First-principles data

Compound & Symmetry & Method & Plasma frequency [eV] & Rms Fermi velocity [×10⁵ m/s] & Resistivity times mean free path [×10⁻¹⁶ Ω m²] & Lowest plasma frequency [eV] & Highest plasma frequency [eV] & Resistivity times mean free path along best axis [×10⁻¹⁶ Ω m²] \\
\hline
monoclinic LaMnAl$_{11}$ & C2/m, #12 & r²SCAN & 3.98 & 5.07 & 17.2 & 3.15 & 4.51 & 14.1 \\